DFT results

formula  system  theory  remark  result
PH on the Al/Rh-terminated (110) surface of RhAl  -  rev-vdW-DF2  -  closest P(ads)–Rh(surf) contact 2.39 Å; closest P(ads)–Al(surf) contact 2.55 Å; d(P–H) in the adsorbate 1.49 Å
PCl₃ adsorbate on the clean (111) surface of rhodium  1.01 intact molecules per nm²  rev-vdW-DF2  at best metastable, as a reacted form is lower in r2SCAN+rVV10  shortest bond length between an P atom of the adsorbate and an Rh atom of the surface 2.13 Å